| Compound | Space group | System | Method | Remark | Result |
|---|---|---|---|---|---|
| tetragonal AlZn2MgBa | I-4m2 | (101) surface, top layer Mg, then Zn and, on the other side, top layer Ba, then Al | r2SCAN | - | γ_avg 0.83 J m⁻²; average tensile surface stress (τ11 + τ22)/2 0.3 N/m |
| monoclinic Sc3S4 | C2/m | dilute C_S center | r2SCAN | with a chemical potential of -2.29 eV for the replaced atom | solution energy relative to the elemental solute 1.02 eV |
| antifluorite dirubidium selenide | - | (110) surface, top layer half a plane of Rb2Se, then Rb2Se | r²SCAN+rVV10 | - | surface energy γ 0.28 J m⁻² |
| rhombohedral Ba7SnB6O18 | R-3 | (10-11) surface, top layer Ba, then 2 O, from the bulk band edges | r2SCAN | - | IP 4.20 eV |
| rhombohedral ordered Mg0.5Hg0.5O | R-3m | V_O center, in equilibrium with the phases into which the crystal would decompose | r²SCAN with HSE06 band edges | further charges may be stable | E_f(q = +2, EF = E_VBM) 0.14 eV; E_f(q = +1, EF = E_VBM) 0.17 eV; E_f(q = 0, EF = E_VBM) 1.58 eV |
| SrIr2O6 | P-31m | (0001) surface, ending in half a plane of Sr over 3 O, from the bulk band edges | r2SCAN | - | IP 3.07 eV |
| β-trisilicon tetranitride | - | C_N–P_Si pair | HSE06 | - | E(2+/1+) - E_VBM 0.36 eV; E_CBM - E(2+/1+) 5.42 eV; E(1+/0) - E_VBM 1.02 eV; E_CBM - E(1+/0) 4.76 eV; E(0/2−) - E_VBM 4.81 eV; E_CBM - E(0/2−) 0.96 eV |
| monoclinic ordered Cd0.5Zn0.5Te | Cm | V_Te center, site 2a at 0.44 0 0.79 | r²SCAN+rVV10 with HSE06 band edges | - | E(2+/0) - E_VBM 0.51 eV; E_CBM - E(2+/0) 1.33 eV; E(0/2−) - E_VBM 1.50 eV; E_CBM - E(0/2−) 0.33 eV |
| Mn0.733Ga0.267Ni | Pm-3m | randomly mixed alloy | r2SCAN | The cell didn't keep the structure that is given, since it was strained by 5%, so its values are those of a distorted form | heat of mixing -8.5 meV per atom; regular-solution interaction parameter -0.087 eV per shared site; net spin moment ms 1.75 Bohr magnetons per atom; density ρ 7.98 g/cm³; relative volume deviation from Vegard's law -0.2 % |
| BaMg0.5Ag1.5Ge2 | I4/mmm | randomly mixed alloy | r2SCAN | - | enthalpy of formation -0.41 eV/atom |
| Aurivillius-phase strontium bismuth tantalum oxide | Cmc2_1 | (100) surface, top layer half a plane of O, then Bi, from the bulk band edges | r2SCAN | - | IP 7.95 eV |
| sulvanite NbCu3Te4 | - | small electron polaron | r²SCAN+rVV10 | no self-trapped carrier was found | EST 0.00 eV |